amorphous SiOC (9 at.% C, no H, modeled as Si42C10O64), one H2O molecule, lowest-energy site in one cell, centered 2.31 Å from the nearest atom of the pristine glass, shortest contact H–O 1.82 Å; PBE0-D3(BJ) on r2SCAN+rVV10 geometries (remark: not checked against measurements; the glass is a bond-switching model; for the intact gas, which may also react with the glass); solution energy (from the free gas, negative if bound): -0.73 eV
amorphous SiO2, one triplet O2 molecule, at one cell's lowest site, centred 2.94 Å from the nearest atom of the undisturbed glass, closest contact O to O 2.97 Å; r2SCAN+rVV10 (remark: not checked against measurements; a learned potential made the glass; the search can miss sites where the gas takes an electron or reacts); solution energy (from the free gas, negative if bound): -0.27 eV; zero-point correction to the solution energy: 0.02 eV
lanthanum interstitial in amorphous Al2O3, charge state q = +3, electron chemical potential at midgap, average over the cells' most stable sites; r2SCAN+rVV10 on r2SCAN geometries (remark: not checked against measurements; a learned potential made the glass; the glass settled further in some cells); solution energy (against bulk La): -3.25 eV; solution energy (against a free La atom): -7.47 eV
scandium trialuminide [Pm-3m], V_Sc–He complex, He adjacent to 12 Al, incl. Sc vacancy formation, μ_He from He(g), μ_Sc from pure Sc; r²SCAN (remark: not checked against measurements); solution energy (without zero-point energy): 3.26 eV; solution energy (with zero-point energy): 3.33 eV